scalar-relativistic r²SCAN predicts that a single gas-phase pair of neutral Fe and Co atoms (lowest electronic state found, positive if the Co end is positive) has a μ at 0.25 Å separation of 0.05 D, a μ at 0.3 Å separation of -0.88 D, a μ at 0.35 Å separation of -1.23 D, a μ at 0.4 Å separation of -2.79 D, a μ at 0.45 Å separation of -0.60 D and a μ at 0.5 Å separation of -0.41 D.